Calculations on cyclo[CH2CH2CH2CH2CH2CH2CH2CH2](ads) on Ru(0001) with detailed balance with unit sticking on optB88-vdW//rev-vdW-DF2 (remark: the same calculation in rev-vdW-DF2 missed its lab check on binding energies) yield a lg(k_des/s⁻¹) at T = 200 °C of 6.5, a lg(k_des/s⁻¹) at T = 300 °C of 8.3 and a lg(k_des/s⁻¹) at T = 400 °C of 9.5.